First-principles data

Task: estimate the DFT-r2SCAN result for Cu<sub>3</sub>Sb<sub>4</sub>Tb<sub>3</sub> (space group I-43d).
Answer: shear modulus 55.9 GPa, Young's modulus E 137 GPa, ν 0.23, density 8.77 g cm⁻³, incompressibility K 83.6 GPa and elastic anisotropy index Aᵁ 0.00

Task: estimate the DFT-r2SCAN result for Co<sub>2</sub>Nb<sub>2</sub>Y (space group I4/mmm).
Answer: shear modulus 54.2 GPa, Young's modulus E 144 GPa, ν 0.33, density 7.33 g cm⁻³, incompressibility K 136 GPa and elastic anisotropy index Aᵁ 0.28

Task: estimate the DFT-r2SCAN result for CdNd<sub>2</sub>Ni<sub>2</sub> (space group P4/mbm).
Answer: shear modulus 28.2 GPa, Young's modulus E 74.9 GPa, ν 0.33, density 8.06 g cm⁻³, incompressibility K 72.8 GPa and elastic anisotropy index Aᵁ 0.63

Task: estimate the DFT-r2SCAN result for HoPdBi (space group F-43m).
Answer: shear modulus 42.9 GPa, Young's modulus E 111 GPa, ν 0.29, density 10.8 g cm⁻³, incompressibility K 89.6 GPa and elastic anisotropy index Aᵁ 0.02